Computed values

| Compound | System | Method | Remark | Oxygen-17 quadrupolar coupling C_Q [MHz] |
|---|---|---|---|---|
| amorphous InGaZnO4 of low density (5.24 g/cm³) | O atom (bonded to 2 In and 1 Ga; 3.67 Å from the defect) at an O vacancy holding one H (charge +1; as H on metal; the missing O was bonded to 2 Ga and 1 Zn; nearest metals Ga at 1.7 Å, Zn at 1.8 Å, Ga at 2.8 Å, Zn at 3.4 Å and Ga at 3.7 Å) | HSE06 on r²SCAN geometries | such values missed their lab check; a learned potential made the glass; the structure isn't a minimum in HSE06; includes a lasting rearrangement of the glass | 5.25 |